First-principles data

Crystal & Symmetry & Theory & Result \\
\hline
Cs6IBr5 & C2/m & r2SCAN+rVV10 & minimum Cs–Br interatomic distance 3.55 Å; minimum Cs–I interatomic distance 3.76 Å \\
BaAu$_{6}$Sb$_{2}$ & P4/mmm & DFT (r2SCAN) & minimum Au–Sb interatomic distance 2.76 Å; shortest Au–Au distance 2.88 Å; minimum Ba–Sb interatomic distance 3.73 Å \\
Pb(IO3)2 & P21/c & DFT (r2SCAN) & minimum I–O interatomic distance 1.80 Å; minimum Pb–O interatomic distance 2.47 Å \\
MoO(AsO$_{4}$) & P4/n & r2SCAN+U+rVV10 & minimum As–O interatomic distance 1.68 Å; minimum Mo–O interatomic distance 1.69 Å \\
YScMg$_{2}$Au$_{4}$ & R-3m & DFT (r2SCAN) & minimum Sc–Au interatomic distance 2.79 Å; minimum Mg–Au interatomic distance 2.87 Å; minimum Y–Au interatomic distance 2.99 Å \\
C6H8Ag5N3O11S2 & C2/m & r2SCAN+rVV10 & minimum N–H interatomic distance 1.02 Å; minimum C–H interatomic distance 1.08 Å; minimum O–N interatomic distance 1.24 Å; minimum C–O interatomic distance 1.29 Å; shortest C–C distance 1.38 Å; minimum O–S interatomic distance 1.46 Å \\
Mg$_{2}$Ru$_{7}$O$_{18}$ & P-1 & DFT (r2SCAN) & minimum Ru–O interatomic distance 1.81 Å; minimum Mg–O interatomic distance 2.02 Å \\
HoGa$_{6}$ & P4/nbm & DFT (r2SCAN) & shortest Ga–Ga distance 2.42 Å; minimum Ho–Ga interatomic distance 3.03 Å \\
Sr$_{2}$Pt$_{7}$AlP$_{3}$ & I-4m2 & DFT (r2SCAN) & minimum Pt–P interatomic distance 2.36 Å; minimum Pt–Al interatomic distance 2.76 Å; shortest Pt–Pt distance 2.76 Å; minimum Sr–P interatomic distance 3.08 Å \\
Fe$_{2}$RhPt$_{2}$ & C2/m & DFT (r2SCAN) & shortest Fe–Fe distance 2.60 Å; minimum Fe–Pt interatomic distance 2.62 Å; minimum Fe–Rh interatomic distance 2.65 Å \\
LaMgAu₄Ga₂ & R-3m & DFT (r2SCAN) & minimum Au–Ga interatomic distance 2.70 Å; minimum Mg–Au interatomic distance 2.74 Å; minimum La–Au interatomic distance 3.14 Å \\
Ba$_{5}$Au$_{4}$Zn & P4/mmm & DFT (r2SCAN) & minimum Ba–Au interatomic distance 3.45 Å; minimum Ba–Zn interatomic distance 3.51 Å \\
EuTiO3 & Pm-3m & DFT (r2SCAN) & minimum Ti–O interatomic distance 1.95 Å; minimum Eu–O interatomic distance 2.76 Å \\
CaMg$_{30}$SnO$_{32}$ & P4/mmm & DFT (r2SCAN) & minimum Mg–O interatomic distance 1.96 Å; minimum Ca–O interatomic distance 2.22 Å; minimum Sn–O interatomic distance 2.30 Å \\
NaAgFeF$_{6}$ & P4$_{2}$nm & r2SCAN+U & minimum Fe–F interatomic distance 1.90 Å; minimum Ag–F interatomic distance 2.11 Å; minimum Na–F interatomic distance 2.18 Å \\
Cu$_{3}$Ir$_{4}$O$_{12}$ & Im-3 & DFT (r2SCAN) & minimum Cu–O interatomic distance 1.88 Å; minimum Ir–O interatomic distance 1.98 Å \\